rhombohedral NbMo2Te4Se2 (#160)
functional: r2SCAN+rVV10
formation energy: -0.54 eV atom⁻¹

monoclinic PdPt8Al2 (#12)
functional: r²SCAN
formation energy: -0.51 eV atom⁻¹